When Ba2NiPdO5 (P21/c) is calculated with r²SCAN+U, the average volume per atom is 16 Å³/atom. We ran r2SCAN on WInO (P-3, #147) and found that its average volume per atom is 18 Å³/atom. We ran r²SCAN+rVV10 on Ag2SnTe3 (Fddd) and found that its crystallographic density Dx is 7.59 g/cc, its formation energy ΔEcp relative to the most competing phases is 26 meV/atom, its atomisation energy per atom is 3.02 eV per atom and its density of states at the Fermi energy is 0.54 per eV per atom. When Al3P3N8 (P-1, #2) (spin polarisation off) is calculated with HSE06, the calculated smallest direct gap is 5.59 eV and the crystallographic density Dx is 3.21 g/cc.